compound & symmetry & system & functional & remark & binding energy (positive if they attract) [eV] \\
\hline
copper (Cu) & Fm$\bar{3}$m, No. 225 & Ru_Cu-C_i pair, cell with 108 lattice sites, defect–defect distance 1.84 Å, 4 bridging host atoms, C 5-fold coordinated to Cu & RPBE on rescaled r2SCAN geometries & not checked against measurements & 1.059 \\